Simulation summary

In-Zn-O in the amorphous phase (In:Zn at. ratio 1:5), Zn atom (bonded to 4 O; 2.87 Å from the defect) at interstitial H (charge +1; as a hydroxyl; nearest metals Zn at 2.3 Å, Zn at 2.4 Å, Zn at 2.4 Å, Zn at 2.5 Å and Zn at 2.9 Å)
functional: DFT-r2SCAN
remark: not checked against measurements; a learned potential made the glass; includes a lasting rearrangement of the glass; without the cell's charged background, about 0.2 eV higher per unit of positive charge; with the core hole its sign may differ
initial-state contribution to the Zn 1s binding energy shift from the average over Zn atoms in the defect-free film: 0.01 eV
initial-state contribution to the Zn 1s binding energy shift, referenced to the same atom with no defect present: 0.05 eV

In-Zn-O in the amorphous phase (In:Zn at. ratio 1:1), Zn atom (neighbours O at 1.89, 1.91, 2.16 and 2.36 Å; H at 1.88 Å; nearest metal In at 3.17 Å; 1.86 Å from the defect) at an O vacancy holding one H (charge +1; as H on metal; the missing O was bonded to 1 In and 3 Zn; nearest metals Zn at 1.9 Å, In at 1.9 Å, Zn at 2.1 Å, Zn at 2.6 Å and Zn at 3.3 Å)
functional: DFT-r2SCAN
remark: not checked against measurements; a learned potential made the glass; without the cell's charged background, about 0.2 eV higher per unit of positive charge; with the core hole its sign may differ
initial-state contribution to the Zn 1s binding energy shift from the average over Zn atoms in the defect-free film: 0.41 eV
initial-state contribution to the Zn 1s binding energy shift, referenced to the same atom with no defect present: 0.58 eV

a-InGaZnO4 (cooling rate 3 K/ps), Zn atom (bonded to 5 O; 3.17 Å from the defect) at an O vacancy (charge +2; the missing O was bonded to 2 In, 1 Ga and 1 Zn; nearest metals Zn at 2.0 Å, In at 2.4 Å, Ga at 2.6 Å, In at 2.8 Å and Zn at 3.2 Å)
functional: DFT-r2SCAN
remark: not checked against measurements; a learned potential made the glass; without the cell's charged background, about 0.2 eV higher per unit of positive charge; with the core hole its sign may differ
initial-state contribution to the Zn 1s binding energy shift from the average over Zn atoms in the defect-free film: -0.28 eV
initial-state contribution to the Zn 1s binding energy shift, referenced to the same atom with no defect present: 0.17 eV

Ga-Zn-O in the amorphous phase (Ga:Zn at. ratio 2:1), Zn atom (bonded to 4 O; 3.95 Å from the defect) at an O vacancy holding one H (charge +1; as H on metal; the missing O was bonded to 3 Ga; nearest metals Ga at 1.8 Å, Ga at 2.0 Å, Ga at 2.3 Å, Ga at 3.3 Å and Zn at 3.4 Å)
functional: DFT-r2SCAN
remark: not checked against measurements; a learned potential made the glass; without the cell's charged background, about 0.2 eV higher per unit of positive charge; with the core hole its sign may differ
initial-state contribution to the Zn 1s binding energy shift from the average over Zn atoms in the defect-free film: 0.13 eV
initial-state contribution to the Zn 1s binding energy shift, referenced to the same atom with no defect present: 0.00 eV

amorphous 1:3:6 indium-gallium-zinc oxide, Zn atom (neighbours O at 1.90, 2.00, 2.02 and 2.04 Å; nearest metal Zn at 2.97 Å), defect-free, quenched sample 1
functional: DFT-r2SCAN
remark: not checked against measurements; a learned potential made the glass
initial-state contribution to the Zn 1s binding energy shift from the average over Zn atoms in the defect-free film: -0.08 eV

In-Zn-O in the amorphous phase (In:Zn at. ratio 1:2), Zn atom (bonded to 4 O; to 5 O without the defect; 3.31 Å from the defect) at an O vacancy holding one H (charge -1; as H on metal; the missing O was bonded to 2 In and 2 Zn; nearest metals Zn at 1.9 Å, Zn at 2.0 Å, In at 2.2 Å, In at 2.4 Å and Zn at 3.3 Å)
functional: DFT-r2SCAN
remark: not checked against measurements; a learned potential made the glass; it may ionize in a larger cell; metals trap two of the electrons, and in HSE06 such forms are almost never as stable as charge +1; without the cell's charged background, about 0.2 eV higher per unit of positive charge; with the core hole its sign may differ
initial-state contribution to the Zn 1s binding energy shift from the average over Zn atoms in the defect-free film: 0.18 eV
initial-state contribution to the Zn 1s binding energy shift, referenced to the same atom with no defect present: 0.18 eV

amorphous 10:1:1 indium-gallium-zinc oxide, Zn atom (bonded to 5 O; 3.64 Å from the defect) at interstitial H (charge +1; as a hydroxyl; nearest metals Zn at 2.2 Å, In at 2.5 Å, In at 2.6 Å, In at 2.7 Å and In at 2.9 Å)
functional: DFT-r2SCAN
remark: not checked against measurements; a learned potential made the glass; without the cell's charged background, about 0.2 eV higher per unit of positive charge; with the core hole its sign may differ
initial-state contribution to the Zn 1s binding energy shift from the average over Zn atoms in the defect-free film: -0.37 eV
initial-state contribution to the Zn 1s binding energy shift, referenced to the same atom with no defect present: -0.01 eV

amorphous 1:1:2 indium-gallium-zinc oxide, Zn atom (bonded to 4 O; 3.83 Å from the defect) at an O vacancy (charge +2; the missing O was bonded to 2 Ga and 1 Zn; nearest metals Ga at 1.7 Å, Zn at 1.9 Å, Ga at 1.9 Å, Zn at 3.3 Å and In at 3.3 Å)
functional: DFT-r2SCAN
remark: not checked against measurements; a learned potential made the glass; the structure isn't a minimum in HSE06; includes a lasting rearrangement of the glass; without the cell's charged background, about 0.2 eV higher per unit of positive charge; with the core hole its sign may differ
initial-state contribution to the Zn 1s binding energy shift from the average over Zn atoms in the defect-free film: 0.07 eV
initial-state contribution to the Zn 1s binding energy shift, referenced to the same atom with no defect present: 0.32 eV

In-Zn-O in the amorphous phase (In:Zn at. ratio 1:3), Zn atom (neighbours O at 1.94, 1.98, 1.99 and 2.08 Å; nearest metal Zn at 2.69 Å), defect-free, quenched sample 4
functional: DFT-r2SCAN
remark: not checked against measurements; a learned potential made the glass
initial-state contribution to the Zn 1s binding energy shift from the average over Zn atoms in the defect-free film: -0.15 eV

amorphous 1:2:1 indium-gallium-zinc oxide, Zn atom (bonded to 4 O; 2.58 Å from the defect) at interstitial H (charge -1; as a hydroxyl; nearest metals Zn at 2.4 Å, Ga at 2.5 Å, Zn at 2.6 Å, Ga at 2.7 Å and Zn at 2.7 Å)
functional: DFT-r2SCAN
remark: not checked against measurements; a learned potential made the glass; it may ionize in a larger cell; metals trap two of the electrons, and in HSE06 such forms are almost never as stable as charge +1; without the cell's charged background, about 0.2 eV higher per unit of positive charge; with the core hole its sign may differ
initial-state contribution to the Zn 1s binding energy shift from the average over Zn atoms in the defect-free film: 0.54 eV
initial-state contribution to the Zn 1s binding energy shift, referenced to the same atom with no defect present: 0.10 eV

amorphous 2:1:2 indium-gallium-zinc oxide, Zn atom (bonded to 4 O; 3.30 Å from the defect) at interstitial H (charge -1; as H on metal; nearest metals In at 1.9 Å, In at 2.0 Å, Zn at 3.1 Å, Zn at 3.3 Å and Zn at 3.5 Å)
functional: DFT-r2SCAN
remark: not checked against measurements; a learned potential made the glass; usually not the lowest form at this charge; includes a lasting rearrangement of the glass; without the cell's charged background, about 0.2 eV higher per unit of positive charge; with the core hole its sign may differ
initial-state contribution to the Zn 1s binding energy shift from the average over Zn atoms in the defect-free film: 0.08 eV
initial-state contribution to the Zn 1s binding energy shift, referenced to the same atom with no defect present: 0.03 eV

amorphous 1:1:4 indium-gallium-zinc oxide, Zn atom (bonded to 4 O; 3.89 Å from the defect) at an O vacancy (charge +2; the missing O was bonded to 1 In, 1 Ga and 2 Zn; nearest metals Zn at 1.7 Å, Zn at 2.1 Å, Ga at 2.3 Å, In at 2.7 Å and Zn at 3.1 Å)
functional: DFT-r2SCAN
remark: not checked against measurements; a learned potential made the glass; without the cell's charged background, about 0.2 eV higher per unit of positive charge; with the core hole its sign may differ
initial-state contribution to the Zn 1s binding energy shift from the average over Zn atoms in the defect-free film: 0.28 eV
initial-state contribution to the Zn 1s binding energy shift, referenced to the same atom with no defect present: 0.10 eV

amorphous 4:2:3 indium-gallium-zinc oxide, Zn atom (bonded to 4 O; 3.49 Å from the defect) at an O vacancy holding one H (charge +1; as H on metal; the missing O was bonded to 1 In, 1 Ga and 2 Zn; nearest metals Ga at 1.7 Å, Zn at 2.1 Å, In at 2.5 Å, Zn at 2.8 Å and Zn at 3.5 Å)
functional: DFT-r2SCAN
remark: not checked against measurements; a learned potential made the glass; without the cell's charged background, about 0.2 eV higher per unit of positive charge; with the core hole its sign may differ
initial-state contribution to the Zn 1s binding energy shift from the average over Zn atoms in the defect-free film: -0.26 eV
initial-state contribution to the Zn 1s binding energy shift, referenced to the same atom with no defect present: -0.01 eV

amorphous 1:4:1 indium-gallium-zinc oxide, Zn atom (bonded to 4 O and 1 H; to 4 O without the defect; 1.71 Å from the defect) at interstitial H (charge -1; as H on metal; nearest metals Ga at 1.5 Å, Zn at 1.7 Å, Ga at 2.9 Å, Ga at 3.3 Å and Ga at 3.4 Å)
functional: DFT-r2SCAN
remark: not checked against measurements; a learned potential made the glass; usually not the lowest form at this charge; without the cell's charged background, about 0.2 eV higher per unit of positive charge; with the core hole its sign may differ
initial-state contribution to the Zn 1s binding energy shift from the average over Zn atoms in the defect-free film: 0.15 eV
initial-state contribution to the Zn 1s binding energy shift, referenced to the same atom with no defect present: -0.06 eV

amorphous In-Ga-Zn oxide (In:Ga:Zn = 1:3:2), Zn atom (bonded to 4 O; 3.16 Å from the defect) at an O vacancy holding two H (charge 0; as two H on metals; the missing O was bonded to 2 Ga and 1 Zn; nearest metals Ga at 1.9 Å, Ga at 2.0 Å, Zn at 2.2 Å, Ga at 3.1 Å and Ga at 3.2 Å)
functional: DFT-r2SCAN
remark: not checked against measurements; a learned potential made the glass; with the core hole its sign may differ
initial-state contribution to the Zn 1s binding energy shift from the average over Zn atoms in the defect-free film: 0.13 eV
initial-state contribution to the Zn 1s binding energy shift, referenced to the same atom with no defect present: -0.10 eV

amorphous 2:3:1 indium-gallium-zinc oxide, Zn atom (bonded to 5 O; 3.02 Å from the defect) at an O vacancy holding one H (charge +1; as H on metal; the missing O was bonded to 1 In, 2 Ga and 1 Zn; nearest metals Ga at 2.0 Å, Ga at 2.2 Å, Zn at 2.2 Å, In at 2.6 Å and Ga at 2.9 Å)
functional: DFT-r2SCAN
remark: not checked against measurements; a learned potential made the glass; includes a lasting rearrangement of the glass; without the cell's charged background, about 0.2 eV higher per unit of positive charge; with the core hole its sign may differ
initial-state contribution to the Zn 1s binding energy shift from the average over Zn atoms in the defect-free film: 0.49 eV
initial-state contribution to the Zn 1s binding energy shift, referenced to the same atom with no defect present: -0.10 eV

amorphous 3:1:2 indium-gallium-zinc oxide, Zn atom (bonded to 4 O; 2.65 Å from the defect) at interstitial H (charge -1; as a hydroxyl; nearest metals Zn at 2.5 Å, Ga at 2.6 Å, Zn at 2.6 Å, Zn at 2.6 Å and In at 2.7 Å)
functional: DFT-r2SCAN
remark: not checked against measurements; a learned potential made the glass; it may ionize in a larger cell; metals trap two of the electrons, and in HSE06 such forms are almost never as stable as charge +1; includes a lasting rearrangement of the glass; without the cell's charged background, about 0.2 eV higher per unit of positive charge; with the core hole its sign may differ
initial-state contribution to the Zn 1s binding energy shift from the average over Zn atoms in the defect-free film: -0.10 eV
initial-state contribution to the Zn 1s binding energy shift, referenced to the same atom with no defect present: -0.15 eV

Ga-Zn-O in the amorphous phase (Ga:Zn at. ratio 1:2), Zn atom (bonded to 4 O; 3.01 Å from the defect) at interstitial H (charge -1; as a hydroxyl; nearest metals Ga at 2.4 Å, Zn at 2.5 Å, Zn at 2.5 Å, Zn at 2.6 Å and Zn at 3.0 Å)
functional: DFT-r2SCAN
remark: not checked against measurements; a learned potential made the glass; it may ionize in a larger cell; metals trap two of the electrons, and in HSE06 such forms are almost never as stable as charge +1; without the cell's charged background, about 0.2 eV higher per unit of positive charge; with the core hole its sign may differ
initial-state contribution to the Zn 1s binding energy shift from the average over Zn atoms in the defect-free film: 0.05 eV
initial-state contribution to the Zn 1s binding energy shift, referenced to the same atom with no defect present: -0.13 eV

Ga-Zn-O in the amorphous phase (Ga:Zn at. ratio 1:1), Zn atom (bonded to 4 O; 2.81 Å from the defect) at an O vacancy holding two H (charge +2; as one H on metal and a hydroxyl; the missing O was bonded to 2 Ga and 1 Zn; nearest metals Ga at 1.7 Å, Ga at 2.1 Å, Zn at 2.2 Å, Zn at 3.3 Å and Zn at 3.5 Å)
functional: DFT-r2SCAN
remark: not checked against measurements; a learned potential made the glass; without the cell's charged background, about 0.2 eV higher per unit of positive charge; with the core hole its sign may differ
initial-state contribution to the Zn 1s binding energy shift from the average over Zn atoms in the defect-free film: 0.52 eV
initial-state contribution to the Zn 1s binding energy shift, referenced to the same atom with no defect present: -0.03 eV